Compound & Symmetry & Case & Method & E_form [eV/atom] & expt. \\
\hline
Li7Ag2Ta15O44 & R3, no. 146 & - & r2SCAN & -2.74 & - \\
antifluorite Be2Si & - & without spin polarization & r2SCAN+rVV10 & 0.25 & - \\
HfPt6Ag & R-3m, no. 166 & - & r2SCAN & -0.59 & - \\
diaspore (AlO(OH)) & Pnma, no. 62 & - & r2SCAN+D4 & -2.54 & formation enthalpy -2000 kJ/mol for Al2O3(H2O) (diaspore, 298 K) \\
LiY6Mg22 & Fm-3m, no. 225 & - & r2SCAN & -0.09 & - \\
AcPdTl & P-62m, no. 189 & - & r2SCAN & -0.72 & - \\
BeSiN2 & Pca21, no. 29 & - & HSE06 & -1.31 & - \\
TaNb2C2 & R-3m, no. 166 & - & r2SCAN & -0.65 & - \\
IrB & Pnma, no. 62 & - & r2SCAN & -0.25 & - \\
Nb2FeAl3 & R-3m & - & r2SCAN & -0.41 & - \\
Li6O2Te & Pnma, no. 62 & - & r2SCAN & -1.70 & - \\
Cs5Cd4As2Te2Br3 & P4/mmm & - & r2SCAN & -1.16 & - \\
PbLa3Sb4Se4S8 & P1, no. 1 & - & r2SCAN+rVV10 & -1.12 & - \\
BaW24Al4Ge2B24 & P-42m, no. 111 & - & r2SCAN & -0.36 & - \\
Mn4FeGe3 & P-31m, no. 162 & - & r2SCAN & -0.18 & - \\
In2S3 & Pbcn, no. 60 & - & r2SCAN+rVV10 & -0.75 & In2S3 (I41/amd): formation enthalpy -355.6 kJ/mol (298 K) \\